Simulation summary

Dy$_{3}$CoGaSe$_{7}$ (space group No. 173), (10$\bar{1}$0) surface, terminated by a half layer of Co, with Se, Se, Se, Dy, Dy, Se, GaSe, Dy, Se, Se, Se, Se, Dy, GaSe, Se, Dy, Dy, Se, Se, Se and 2 Co beneath; r2SCAN; surface energy: 0.51 J/m²
Co$_{2}$Ni$_{7}$ (space group No. 162), (10$\bar{1}$0) surface, terminated by a half layer of Ni, with CoNi$_{2}$ beneath; r2SCAN; surface energy: 2.59 J/m²
BaBi2F8 (space group C2/m), (100) surface, ending in 2 F over F; r2SCAN; surface energy: 0.43 J/m²
Ge$_{5}$Se$_{6}$ (space group No. 12), (131) surface, Ge$_{5}$Se$_{6}$-terminated, with Ge$_{5}$Se$_{6}$ beneath; r2SCAN; surface energy: 0.20 J/m²
Sc$_{4}$Pt$_{3}$Zn (space group No. 166), (10$\bar{1}$1) surface, terminated by a half layer of Zn, with Sc beneath; r2SCAN; surface energy: 1.37 J/m²
HfCu$_{2}$P$_{2}$ (space group No. 164), (10$\bar{1}$1) surface, Cu-terminated, with P beneath; r2SCAN; surface energy: 0.74 J/m²
Ti$_{2}$Cu$_{3}$ (space group No. 129), (001) surface, Cu-terminated, with Ti, Cu, Cu and Ti beneath; r2SCAN; surface energy: 2.25 J/m²
C$_{18}$H$_{28}$Cl$_{4}$N$_{4}$O$_{10}$S$_{2}$Zn (space group No. 2), (010) surface, terminated by 2 H (out of 3 H), with H (out of 3 H) and H beneath; r2SCAN+rVV10; surface energy: 0.13 J/m²
Ag$_{2}$W$_{2}$O$_{7}$ (space group No. 2), (011) surface, Ag-terminated, with O beneath; r2SCAN; surface energy: 0.48 J/m²
K$_{2}$NaGaP$_{2}$ (space group No. 72), (101) surface, P-terminated, with K$_{2}$NaGa beneath; r2SCAN+rVV10; surface energy: 0.53 J/m²
C8H12Li2N2O13 (space group P21/m), (010) surface, ending in HO2 (out of C2HO2) over 2 H, 2 C (out of C2HO2), O, O, O, 2 C, 3 H, Li2O3N2, 3 H, 2 C, O, O, O and C2HO2; r2SCAN+rVV10; surface energy: 0.40 J/m²
BaRh2Si2 (space group P21/c), (001) surface, ending in half a plane of Ba over Rh, Si, Rh, Si, Si, Rh, Si, Rh, 2 Ba and Rh; r2SCAN; surface energy: 1.25 J/m²
η-AuSn$_{4}$ (space group No. 68), (001) surface, terminated by 2 Sn, with Au beneath; r2SCAN; surface energy: 0.47 J/m²
SrPdIn2 (space group Cmcm), (100) surface, ending in SrPdIn2 over SrPdIn2; r2SCAN; surface energy: 0.93 J/m²
hollandite-type KCr$_{4}$O$_{8}$, (001) surface, KCr$_{4}$O$_{8}$-terminated, with KCr$_{4}$O$_{8}$ beneath; r2SCAN; surface energy: 1.26 J/m²
RbCdBr3 (space group Pnma), (100) surface, ending in Br over Rb; r2SCAN+rVV10; surface energy: 0.32 J/m²
HoSe$_{2}$ (space group No. 129), (100) surface, terminated by a half layer of HoSe$_{2}$, with HoSe$_{2}$ beneath; r2SCAN; surface energy: 0.60 J/m²
FeIn$_{3}$Ti$_{2}$O$_{10}$ (space group No. 4), (101) surface, O-terminated, with 2 O beneath; r2SCAN+U; surface energy: 1.03 J/m²
ThAl$_{3}$ (space group No. 194), (10$\bar{1}$0) surface, Th-terminated, with Al beneath; r2SCAN; surface energy: 1.26 J/m²
YCr4C4 (space group I4/m), (110) surface, ending in half a plane of Y over C; r2SCAN; surface energy: 2.27 J/m²
AgPtF$_{5}$ (space group No. 15), (13$\bar{1}$) surface, terminated by a half layer of F, with F, a half layer of F and F beneath; r2SCAN; surface energy: 0.27 J/m²
Ca$_{2}$Bi (space group No. 139), (101) surface, terminated by a half layer of Ca, with Ca and Bi beneath; r2SCAN+rVV10; surface energy: 0.74 J/m²
YScZn$_{2}$Sn$_{2}$ (space group No. 194), (10$\bar{1}$0) surface, ZnSn-terminated, with YSc beneath; r2SCAN; surface energy: 1.37 J/m²
Fe$_{3}$Co (space group No. 63), (010) surface, Fe$_{3}$Co-terminated, with Fe$_{3}$Co beneath; r2SCAN; surface energy: 2.64 J/m²
δ′-Ti$_{2}$N (space group No. 141), (101) surface, Ti-terminated, with TiN beneath; r2SCAN; surface energy: 2.62 J/m²
CoV$_{2}$S$_{4}$ (space group No. 12), (110) surface, S-terminated, with V beneath; r2SCAN; surface energy: 0.73 J/m²
Ti$_{6}$In$_{2}$O (space group No. 12), (001) surface, terminated by a half layer of O, with Ti$_{3}$In beneath; r2SCAN; surface energy: 1.57 J/m²
Mg$_{2}$ZnTe$_{3}$ (space group No. 9), (010) surface, MgZnTe$_{2}$-terminated, with MgTe beneath; r2SCAN+rVV10; surface energy: 0.44 J/m²
TbRuB$_{2}$ (space group No. 62), (100) surface, Ru-terminated, with 2 B beneath; r2SCAN; surface energy: 2.23 J/m²
YScO3 (space group P63cm), (11-20) surface, ending in Sc3O6 over Y6O6; r2SCAN; surface energy: 1.15 J/m²
Ti2CrPt (space group P4/mmm), (001) surface, ending in half a plane of Pt over Ti; r2SCAN; surface energy: 2.22 J/m²
Y$_{2}$GeO$_{5}$ (space group No. 15), (10$\bar{1}$) surface, O-terminated, with O and Y beneath; r2SCAN; surface energy: 1.04 J/m²